Computed values

MACE-MPA-0 (machine-learned potential) predicts that F$_{6}$FeSc [R$\bar{3}$] has an atomic volume of 15.3 Å3/atom.